DFT results

Compound; Symmetry; Case; Functional; Result
CrVO4-type GaPO4; Cmcm; -; SevenNet-l3i5+D3(BJ) (machine-learned potential); bulk modulus 110 GPa
BiLa3Se2; P-3m1; biaxially strained by +0.5% in the (0001) plane; DFT-r2SCAN; "a-axis lattice constant 4.480 angstrom; cell parameter along the c axis 10.78 angstrom; volumetric mass density 6.945 g cm⁻³; mean nearest-neighbour (NN) spacing 3.124 angstrom; minimum first-shell coordination distance d_min of Bi 3.260 angstrom; longest Bi–X distance (X = first-shell neighbor) 3.260 angstrom"